Q: What does HSE06 + spin-orbit coupling give for the HgCdSe (Hg content 68.75%)/HgMgSe (Hg content 56.25%) heterojunction on a (001) ZnTe substrate?
A: The conduction band offset ΔEc (positive if lower in Hg₀.₆₈₇₅Cd₀.₃₁₂₅Se) is 0.615 eV, the valence band offset ΔEv (positive if lower in Hg₀.₅₆₂₅Mg₀.₄₃₇₅Se) is 0.357 eV, the calculated band gap of Hg₀.₆₈₇₅Cd₀.₃₁₂₅Se is 0.178 eV and the calculated band gap of Hg₀.₅₆₂₅Mg₀.₄₃₇₅Se is 1.15 eV.

Task: estimate the HSE06 + spin-orbit coupling result for the InGaP (In content 43.75%)/GaAsSb (Sb content 12.5%) heterojunction on a (110) AlAs substrate.
Answer: conduction band offset ΔEc (positive if lower in In₀.₄₃₇₅Ga₀.₅₆₂₅P) -0.183 eV, valence band offset ΔEv (positive if lower in GaAs₀.₈₇₅Sb₀.₁₂₅) -0.658 eV, calculated band gap of In₀.₄₃₇₅Ga₀.₅₆₂₅P 1.90 eV and calculated band gap of GaAs₀.₈₇₅Sb₀.₁₂₅ 1.06 eV

Task: estimate the a dielectric-dependent hybrid + spin-orbit coupling result for SrZrO3/BaTiO3 on LaScO3(001) (remark: this method failed a lab check: barrier for electrons).
Answer: conduction band offset ΔEc (positive if lower in SrZrO₃) -1.87 eV

Q: What does HSE06 + spin-orbit coupling give for the InAsSb (Sb content 6.25%)/InAlAs (In content 43.75%) heterojunction on a (001) In₀.₉₃₇₅Ga₀.₀₆₂₅As substrate?
A: The conduction band offset ΔEc (positive if lower in InAs₀.₉₃₇₅Sb₀.₀₆₂₅) is 0.704 eV, the valence band offset ΔEv (positive if lower in In₀.₄₃₇₅Al₀.₅₆₂₅As) is 0.247 eV, the calculated band gap of InAs₀.₉₃₇₅Sb₀.₀₆₂₅ is 0.216 eV and the calculated band gap of In₀.₄₃₇₅Al₀.₅₆₂₅As is 1.17 eV.

Q: What does HSE06 + spin-orbit coupling give for Al0.875Ga0.125P0.5625Sb0.4375/Ge on Cd0.625Mg0.375S(110) (remark: this method failed a lab check: barrier for electrons)?
A: The conduction band offset ΔEc (positive if lower in Al₀.₈₇₅Ga₀.₁₂₅P₀.₅₆₂₅Sb₀.₄₃₇₅) is -0.315 eV.

Task: estimate the a dielectric-dependent hybrid + spin-orbit coupling result for β-Al0.5Ga1.5O3/β-Al1.5Ga0.5O3 on β-Al0.5Ga1.5O3(001).
Answer: conduction band offset ΔEc (positive if lower in β-Al₀.₅Ga₁.₅O₃) 0.936 eV, calculated band gap of β-Al₀.₅Ga₁.₅O₃ 5.55 eV and calculated band gap of β-Al₁.₅Ga₀.₅O₃ 6.75 eV

Q: What does HSE06 + spin-orbit coupling give for the GaSb/In₀.₆₂₅Al₀.₁₈₇₅Ga₀.₁₈₇₅As₀.₇₅Sb₀.₂₅ heterojunction on a (001) GaSb substrate?
A: The conduction band offset ΔEc (positive if lower in GaSb) is -0.558 eV, the valence band offset ΔEv (positive if lower in In₀.₆₂₅Al₀.₁₈₇₅Ga₀.₁₈₇₅As₀.₇₅Sb₀.₂₅) is 0.415 eV, the calculated band gap of GaSb is 0.589 eV and the calculated band gap of In₀.₆₂₅Al₀.₁₈₇₅Ga₀.₁₈₇₅As₀.₇₅Sb₀.₂₅ is 0.446 eV.

Task: estimate the HSE06 + spin-orbit coupling result for Al0.3125Ga0.6875As0.6875Sb0.3125/In0.75Ga0.25As on InP(001).
Answer: conduction band offset ΔEc (positive if lower in Al₀.₃₁₂₅Ga₀.₆₈₇₅As₀.₆₈₇₅Sb₀.₃₁₂₅) -0.738 eV, valence band offset ΔEv (positive if lower in In₀.₇₅Ga₀.₂₅As) 0.125 eV, calculated band gap of Al₀.₃₁₂₅Ga₀.₆₈₇₅As₀.₆₈₇₅Sb₀.₃₁₂₅ 1.06 eV and calculated band gap of In₀.₇₅Ga₀.₂₅As 0.448 eV

Q: What does HSE06 + spin-orbit coupling give for Si0.09375Ge0.90625/Cd0.25Mg0.75S on GaAs(110) (remark: this method failed a lab check: barrier for electrons)?
A: The conduction band offset ΔEc (positive if lower in Si₀.₀₉₃₇₅Ge₀.₉₀₆₂₅) is 0.0802 eV.

Q: What does HSE06 + spin-orbit coupling give for the CdSe/Zn₀.₃₁₂₅Cd₀.₆₈₇₅Se₀.₈₁₂₅Te₀.₁₈₇₅ heterojunction on a (001) Zn₀.₁₂₅Cd₀.₈₇₅Se substrate?
A: The conduction band offset ΔEc (positive if lower in CdSe) is 0.241 eV, the valence band offset ΔEv (positive if lower in Zn₀.₃₁₂₅Cd₀.₆₈₇₅Se₀.₈₁₂₅Te₀.₁₈₇₅) is -0.224 eV, the calculated band gap of CdSe is 1.37 eV and the calculated band gap of Zn₀.₃₁₂₅Cd₀.₆₈₇₅Se₀.₈₁₂₅Te₀.₁₈₇₅ is 1.39 eV.

Q: What does HSE06 + spin-orbit coupling give for the GaAs/In₀.₃₁₂₅Al₀.₁₂₅Ga₀.₅₆₂₅As₀.₄₃₇₅P₀.₅₆₂₅ heterojunction on a (001) GaAs substrate?
A: The conduction band offset ΔEc (positive if lower in GaAs) is 0.159 eV, the valence band offset ΔEv (positive if lower in In₀.₃₁₂₅Al₀.₁₂₅Ga₀.₅₆₂₅As₀.₄₃₇₅P₀.₅₆₂₅) is 0.269 eV, the calculated band gap of GaAs is 1.30 eV and the calculated band gap of In₀.₃₁₂₅Al₀.₁₂₅Ga₀.₅₆₂₅As₀.₄₃₇₅P₀.₅₆₂₅ is 1.73 eV.

Q: What does a dielectric-dependent hybrid + spin-orbit coupling give for the KNbO₃/K₀.₅Na₀.₅SbO₃ heterojunction on a (001) SrTiO₃ substrate (remark: this method failed a lab check: barrier for electrons)?
A: The conduction band offset ΔEc (positive if lower in KNbO₃) is -0.997 eV.